Relaxed structures from a DFT study of interstitial H near the interface of Si3N4 on Si(001)

They can include metastable forms and reference structures, such as a clean host or a free molecule. Learned potentials proposed many of the starting structures, and made any amorphous part.

A periodic cell (H37N144Si326, net moment 1 μB), relaxed in HSE06:
507
Lattice="11.5491 11.5491 0 -11.5491 11.5491 0 0.5542 0.4135 28.1478" pbc="T T T"
Si -4.987 8.934 0.036
Si 6.543 8.923 0.023
H -4.302 14.09 0.001
N -4.653 15.054 0.037
N 6.882 15.074 0.042
N -0.121 5.019 0.097
N -4.995 10.62 0.131
N 6.548 10.612 0.117
N -0.128 16.55 0.115
H 0.108 5.99 0.265
H 0.094 17.528 0.252
N -7.486 15.446 0.422
N 4.056 15.488 0.473
N -7.394 11.752 0.584
N 4.16 11.759 0.577
Si -1.832 11.994 0.811
Si 9.705 11.996 0.805
Si -1.606 4.548 0.972
Si -1.827 8.464 0.968
Si -1.617 16.096 0.987
Si -1.849 20.009 0.956
Si 2.518 3.454 1.118
Si -9.005 11.515 1.243
Si 2.554 11.516 1.244
Si 2.502 15.009 1.153
Si -5.9 15.328 1.191
Si 5.657 15.343 1.219
Si 2.819 7.731 1.38
Si -5.905 11.397 1.42
Si 5.648 11.393 1.413
Si 2.824 19.267 1.353
Si -6.331 7.823 1.56
Si 5.211 7.822 1.555
Si -1.58 2.363 2.216
Si -1.579 13.91 2.225
Si 2.14 5.649 2.343
Si -1.766 6.38 2.372
Si 2.133 17.203 2.353
Si -1.774 17.934 2.375
Si -5.653 5.799 2.517
Si -1.913 10.197 2.489
Si 9.625 10.194 2.48
Si -5.661 17.339 2.496
Si -9.385 9.634 2.587
Si 2.167 9.647 2.604
Si -5.554 13.456 2.574
Si 5.998 13.452 2.576
Si -9.274 13.361 2.696
Si 2.277 13.352 2.712
Si -5.829 9.667 2.941
Si 5.721 9.664 2.936
Si 0.196 6.047 3.699
Si -3.513 13.704 3.727
Si 8.039 13.706 3.726
Si 0.188 17.6 3.704
Si 0.208 2.148 3.784
Si -3.663 6.046 3.774
Si 0.1 9.883 3.78
Si 0.208 13.695 3.792
Si -3.675 17.595 3.767
Si 0.096 21.426 3.767
Si 3.977 5.765 3.885
Si 3.974 17.316 3.892
Si -3.72 9.845 3.96
Si 7.826 9.846 3.96
Si -7.4 13.476 4.054
Si 4.155 13.473 4.062
Si -7.707 9.732 4.228
Si 3.851 9.737 4.234
Si -3.618 4.075 5.119
Si 0.184 4.105 5.112
Si 0.172 7.92 5.143
Si -3.62 15.625 5.116
Si 0.183 15.656 5.114
Si 0.169 19.471 5.144
Si 0.166 0.222 5.19
Si -3.691 7.882 5.245
Si 7.854 7.88 5.241
Si -3.654 11.816 5.231
Si 0.165 11.774 5.202
Si 7.897 11.817 5.231
Si 3.955 7.694 5.317
Si -7.5 15.473 5.302
Si 4.051 15.472 5.305
Si 3.953 19.244 5.321
Si -7.543 11.671 5.495
Si 4.011 11.671 5.506
Si -1.72 4.055 6.518
Si -1.723 15.605 6.517
Si 2.065 4.03 6.563
Si -5.616 7.837 6.6
Si 2.027 7.844 6.613
Si 5.932 7.836 6.601
Si -1.735 7.855 6.555
Si -1.74 11.728 6.606
Si 9.813 11.727 6.601
Si -5.529 15.579 6.561
Si 2.065 15.58 6.565
Si 6.022 15.579 6.563
Si -1.74 19.404 6.553
Si 2.023 19.395 6.614
Si -5.537 11.734 6.687
Si 6.018 11.735 6.692
Si -9.536 11.751 6.687
Si 2.015 11.752 6.693
Si -1.738 2.148 7.919
Si -1.737 5.946 7.939
Si -1.741 13.7 7.92
Si -1.738 17.495 7.938
Si 2.037 2.153 7.986
Si -5.581 5.931 7.961
Si 2.054 5.931 7.961
Si 5.967 5.93 7.96
Si -9.481 9.767 7.975
Si -5.577 9.754 7.975
Si -1.742 9.766 7.953
Si 2.068 9.766 7.976
Si 5.973 9.753 7.977
Si 9.807 9.766 7.951
Si -5.574 13.696 7.982
Si 2.038 13.704 7.99
Si 5.978 13.697 7.985
Si 2.054 17.481 7.962
Si 0.136 2.15 9.349
Si -3.663 5.948 9.314
Si 0.162 5.932 9.338
Si 4.008 5.957 9.286
Si -3.665 9.739 9.34
Si 7.885 9.739 9.341
Si -7.531 9.774 9.306
Si 4.019 9.774 9.306
Si -7.543 13.704 9.295
Si -3.643 13.701 9.318
Si 0.134 13.7 9.35
Si 4.007 13.705 9.297
Si 7.909 13.701 9.319
Si -3.663 17.497 9.313
Si 0.161 17.481 9.338
Si 4.009 17.507 9.287
Si 0.168 9.745 9.352
Si 0.167 21.293 9.351
Si -7.534 11.734 10.595
Si -3.661 11.734 10.602
Si 0.164 11.725 10.625
Si 4.015 11.735 10.595
Si 7.889 11.733 10.602
Si 11.714 11.724 10.626
Si -3.671 4.067 10.717
Si 0.164 4.06 10.742
Si 3.996 4.071 10.681
Si -3.68 7.82 10.741
Si 0.175 7.818 10.748
Si 4.013 7.846 10.7
Si 7.87 7.819 10.741
Si -3.673 15.616 10.717
Si 0.163 15.61 10.743
Si 3.996 15.621 10.683
Si 0.176 19.366 10.748
Si 4.013 19.396 10.7
Si -5.602 11.773 11.922
Si 5.948 11.773 11.921
Si -1.754 11.674 11.964
Si 9.796 11.673 11.965
Si -9.448 11.754 11.956
Si 2.1 11.757 11.955
Si -5.638 15.636 12.044
Si 5.912 15.636 12.044
Si -1.755 4.073 12.091
Si 2.107 4.08 12.096
Si -5.633 7.83 12.101
Si -1.757 7.787 12.108
Si 2.116 7.832 12.121
Si 5.916 7.83 12.1
Si -1.756 15.623 12.091
Si 2.107 15.63 12.096
Si -1.755 19.334 12.108
Si 2.117 19.381 12.122
Si -5.575 9.872 13.277
Si 2.069 9.86 13.326
Si 5.976 9.872 13.276
Si -1.745 13.61 13.265
Si 9.803 13.609 13.265
Si -5.669 13.677 13.313
Si 5.88 13.676 13.313
Si 2.072 21.406 13.33
Si 2.143 2.103 13.351
Si -1.76 9.763 13.353
Si 9.793 9.76 13.354
Si 2.142 13.654 13.352
Si -1.752 5.92 13.592
Si 2.135 5.932 13.6
Si 5.878 5.914 13.561
Si -1.751 17.468 13.594
Si 2.136 17.481 13.601
Si 5.879 17.463 13.561
Si -3.697 13.573 14.527
Si 7.852 13.572 14.527
Si 0.175 2.025 14.589
Si -7.505 10.022 14.571
Si 4.042 10.025 14.564
Si 0.175 13.578 14.592
Si -3.691 9.745 14.68
Si 7.861 9.742 14.677
Si 0.152 9.786 14.708
Si 0.155 21.329 14.712
Si -7.526 13.743 14.789
Si 4.023 13.744 14.789
Si -3.74 5.847 14.921
Si -3.741 17.396 14.921
Si 0.206 5.926 14.984
Si 0.208 17.475 14.986
Si 4.02 5.926 15.111
Si 4.021 17.474 15.112
Si -3.706 11.729 15.925
Si 7.847 11.725 15.923
Si -7.438 8.221 15.972
Si 4.106 8.225 15.964
Si 0.089 11.732 16.017
Si 11.641 11.727 16.016
Si 0.165 3.791 16.093
Si -3.783 7.871 16.146
Si 7.77 7.871 16.145
Si -7.538 11.83 16.126
Si 4.01 11.83 16.123
Si -3.686 15.289 16.079
Si 0.167 15.343 16.099
Si 7.861 15.289 16.079
Si 0.276 7.986 16.237
Si 0.284 19.53 16.245
Si -7.556 15.356 16.571
Si 3.993 15.357 16.572
H -1.943 9.816 17.116
H 9.615 9.809 17.126
Si -1.755 3.151 17.28
Si -1.815 8.326 17.303
Si -1.868 12.237 17.279
Si 9.685 12.23 17.278
Si -1.753 14.707 17.286
Si -1.809 19.868 17.306
Si 5.896 8.532 17.45
Si 2.338 8.688 17.383
Si -5.524 11.706 17.393
Si 6.026 11.704 17.385
Si -9.56 11.788 17.395
Si 1.988 11.794 17.393
Si 2.35 20.231 17.395
Si -5.65 8.531 17.46
Si -5.38 14.76 17.647
Si 6.166 14.763 17.648
Si 1.806 3.309 17.726
Si 1.809 14.863 17.733
N -5.469 10.133 18.17
N 6.079 10.131 18.165
N 2.105 10.252 18.248
N -9.439 10.248 18.254
N 1.628 1.642 18.471
N 2.749 7.437 18.528
N -5.276 13.102 18.468
N 6.277 13.101 18.456
N 1.629 13.194 18.474
N 2.769 18.984 18.546
N -5.903 7.378 18.735
N 5.634 7.372 18.715
H -5.174 6.677 18.808
H 6.352 6.657 18.774
N -1.745 3.99 18.869
N 1.328 4.523 18.931
H 0.02 7.19 18.873
H -4.732 10.094 18.882
H 6.819 10.091 18.873
N -1.741 15.546 18.877
N -4.894 15.879 18.94
N 6.651 15.879 18.945
N 1.337 16.075 18.944
H 0.038 18.746 18.888
N 4.003 5.1 19.41
Si 4.156 6.837 19.384
N -0.416 9.893 19.418
Si 9.943 11.15 19.392
Si -1.614 11.158 19.391
N 4.02 16.647 19.434
Si 4.175 18.381 19.408
N -0.405 21.433 19.435
Si 1.339 7.334 19.521
Si 1.358 18.885 19.537
Si -1.722 8.719 19.613
Si -1.714 20.261 19.616
Si -3.32 4.063 19.67
Si -3.32 15.615 19.678
Si -0.22 4.24 19.754
Si 1.243 10.155 19.778
Si -0.216 15.795 19.765
Si 1.256 21.701 19.79
Si 0.795 1.367 20.041
Si 0.794 12.917 20.042
N -2.784 10.08 20.126
N 8.769 10.073 20.12
Si 2.463 4.897 20.249
N -0.864 12.419 20.211
N 10.687 12.413 20.213
Si 6.422 13.244 20.215
Si -5.125 13.254 20.228
Si -6.184 15.867 20.17
Si 5.373 15.851 20.19
Si 2.474 16.446 20.264
H -1.482 13.196 20.415
H 10.068 13.19 20.414
N 1.61 8.733 20.535
N 1.64 20.282 20.549
N -3.708 14.172 20.62
N 7.832 14.172 20.615
N 0.512 2.923 20.651
N -6.42 14.28 20.729
N 5.113 14.256 20.706
N 0.515 14.473 20.658
N 1.73 6.335 20.801
N -9.937 11.541 20.802
N 1.605 11.535 20.8
N 1.744 17.883 20.817
H 4.002 10.213 20.892
H -7.535 10.253 20.889
N -2.24 7.765 20.987
H -5.403 8.686 21.042
H 6.148 8.683 21.025
N -2.241 19.31 20.991
N -3.149 5.047 21.084
N 4.129 7.203 21.146
N -3.148 16.593 21.096
N 4.155 18.718 21.182
N -0.597 5.058 21.265
N -0.597 16.608 21.281
Si 2.555 7.731 21.513
N -5.543 12.131 21.521
N 6.004 12.118 21.506
H -5.039 17.417 21.524
Si 2.58 19.271 21.53
H -5.018 5.784 21.603
Si -3.182 9.223 21.603
Si 8.367 9.221 21.597
N -5.78 16.736 21.592
Si -1.946 6.15 21.683
N -4.908 9.242 21.736
N 6.64 9.232 21.726
N 5.785 16.654 21.662
Si -1.952 17.701 21.696
N 3.098 4.387 21.793
N 3.099 15.927 21.811
N -7.543 10.413 21.896
N 4.004 10.399 21.894
Si -0.288 3.483 22.04
Si -0.286 15.028 22.048
Si -3.218 15.132 22
Si 8.32 15.135 21.991
Si 4.264 5.746 22.173
Si -8.881 11.489 22.23
Si 2.665 11.475 22.226
Si 4.898 13.343 22.161
Si -6.645 13.359 22.178
Si 4.29 17.252 22.209
Si -5.831 10.588 22.3
Si 5.716 10.58 22.287
N -1.75 2.763 22.374
N -8.36 13.138 22.368
N 3.184 13.124 22.362
N -1.745 14.301 22.381
H 0.056 8.736 22.479
H 0.052 20.254 22.453
Si 2.526 3.126 22.834
H -0.516 11.565 22.815
H 11.021 11.571 22.814
Si 2.52 14.657 22.833
N -0.238 19.488 23.047
N -0.23 7.952 23.052
N 2.419 8.082 23.105
N 2.413 19.629 23.116
N 0.842 3.056 23.211
N -2.564 9.54 23.233
N 8.981 9.544 23.225
N 0.839 14.592 23.217
N -2.26 6.418 23.415
N -2.292 17.986 23.429
N -3.495 15.36 23.721
N 8.017 15.352 23.701
Si -1.721 8.08 23.827
N 2.109 10.837 23.802
N -9.45 10.85 23.8
N -0.646 11.524 23.823
N 10.893 11.528 23.822
N -6.098 13.572 23.847
N 5.45 13.571 23.821
Si -1.726 19.639 23.824
N 4.252 5.964 23.891
Si 1.12 7.421 23.934
N -3.31 12.491 23.882
N 8.234 12.489 23.876
Si -2.408 13.949 23.913
Si 9.125 13.957 23.902
N 4.229 17.491 23.916
Si 1.113 18.975 23.942
N -5.477 10.816 24.012
N 6.058 10.81 24
N 1.404 5.787 24.093
N 1.376 17.336 24.115
Si -2.307 11.074 24.192
Si 9.234 11.073 24.19
H 4.425 19.476 24.249
H 4.446 7.884 24.285
Si 2.676 9.245 24.31
Si 2.666 20.808 24.308
N 3.109 3.536 24.378
N 3.094 15.069 24.376
Si -5.835 16.669 24.447
Si -3.145 5.32 24.478
H 0.66 5.262 24.542
Si -4.946 12.421 24.465
Si 6.596 12.419 24.45
Si -3.126 16.883 24.518
H 0.621 16.822 24.556
Si 2.894 5.23 24.731
N -7.25 8.832 24.69
N 4.299 8.784 24.745
Si 0.462 2.758 24.834
Si 0.815 11.538 24.778
Si 0.47 14.29 24.843
Si 2.844 16.743 24.755
Si 0.804 23.098 24.774
N -4.497 6.284 24.894
Si 5.501 17.182 25.02
N -4.567 17.728 24.959
N -1.245 2.529 25.061
N -1.235 14.058 25.077
Si -7.083 14.326 25.105
Si 4.477 14.333 25.073
N 1.414 8.435 25.321
Si -5.983 9.762 25.29
Si 5.568 9.759 25.286
N 1.4 19.999 25.318
N 1.307 1.492 25.531
N 1.319 13.027 25.536
N -1.449 19.946 25.544
N -1.442 8.397 25.551
N -6.3 15.701 25.805
N 5.243 15.682 25.791
N 0.419 4.099 25.897
N -2.735 10.825 25.865
N 8.794 10.807 25.857
N 0.43 15.623 25.912
N -2.42 4.885 26.011
N -2.383 16.435 26.025
N 0.356 10.713 26.15
N 0.342 22.275 26.148
Si -1.22 3.731 26.247
N -4.966 12.541 26.206
N 6.583 12.542 26.191
N -4.557 8.826 26.286
N 6.962 8.799 26.26
Si 0.119 9.039 26.256
Si 8.8 9.19 26.345
N -7.619 13.252 26.329
N 3.94 13.271 26.321
Si -1.208 15.261 26.263
Si 0.106 20.6 26.252
Si 6.694 7.02 26.423
Si -4.769 7.061 26.447
Si -2.722 9.214 26.358
N 2.844 5.371 26.472
N -6.784 10.558 26.536
N 4.76 10.571 26.52
N 2.83 16.877 26.496
N 5.203 18.058 26.567
H 4.382 7.337 26.674
N 5.112 6.685 26.93
Si -9.239 13.261 26.946
Si 2.324 13.257 26.949
Si 4.471 5.084 27.035
H -7.505 10.018 26.991
H 4.018 10.055 26.97
Si -3.542 11.921 27.047
Si 8.002 11.913 27.035
Si -6.502 12.159 27.016
Si 5.05 12.171 27.006
Si 1.448 4.588 27.146
Si 4.456 16.601 27.075
Si 1.44 16.11 27.174
H -1.274 3.238 27.625
H -1.274 14.783 27.645
N -3.787 18.092 27.647
Si -2.952 5.077 27.68
N -3.751 6.573 27.697
Si -2.951 16.624 27.68
Si 0.455 11.071 27.829
Si 0.44 22.626 27.827
N 2.084 3.191 27.917
N -2.509 12.858 27.915
N 9.031 12.855 27.903
N 2.084 14.721 27.95
N 0.054 9.248 28.022
N -9.522 11.887 28.006
N 2.043 11.877 28.004
N 0.035 20.804 28.016
H -3.158 7.306 28.074
H 2.968 8.357 28.106
N -2.703 8.987 28.065
N 8.822 8.962 28.052
H 7.772 14.52 28.13
H -3.255 18.839 28.078
H 2.998 19.863 28.071
